DFT results

| formula | case | method | remark | initial-state Ga 1s binding energy relative to the average for gallium in the defect-free film [eV] | Ga 1s binding energy shift without final-state effects, relative to the same atom in the absence of the defect [eV] |
|---|---|---|---|---|---|
| amorphous gallium-zinc oxide (5:1 Ga:Zn) | Ga atom (bonded to 5 O; 3.94 Å from the defect) at interstitial H (charge +1; as a hydroxyl; nearest metals Ga at 2.3 Å, Zn at 2.3 Å, Ga at 2.7 Å, Ga at 3.0 Å and Ga at 3.6 Å) | r2SCAN | not checked against measurements; a learned potential made the glass; without the cell's charged background, about 0.2 eV higher per unit of positive charge; with the core hole its sign may differ | 0.16 | -0.17 |